Computed values

crystal; space group; system; theory; density [g/cm³]; mean distance to the nearest neighbour [Å]; lattice constant a [Å]; lattice constant b [Å]; lattice constant c [Å]; mean distance from Y to its 2 nearest neighbours [Å]
TbYCuInC; Pmm2; 2 + 2 superlattice; PBEsol; 7.658; 2.389; 3.870; 4.958; 9.905; 2.505